Calculated properties

We ran r2SCAN+rVV10 on HBr/a-HfO₂ with 6.7 surface OH groups per nm² (associative (non-dissociative) adsorption at 0.84 nm⁻²) (remark: one small patch, and a learned potential made the glass; at best metastable, as a reacted form is lower in r2SCAN+rVV10) and found that its closest bonding distance of adsorbate Br to surface Hf is 3.46 Å and its largest change in Br-H bond length on adsorption is 0.006 Å.